Calculated properties

AlBi2BrSe4 (No. 12) by strained cells' levels (r2SCAN, without spin-orbit coupling) → electron DP constant 2.3 eV
Cd4ZnSe5 (I-4), temperature: 900, bands: hse06, carriers: electrons, doping: 19 by strained cells' levels (r2SCAN, without spin-orbit coupling) → electron DP constant 4.4 eV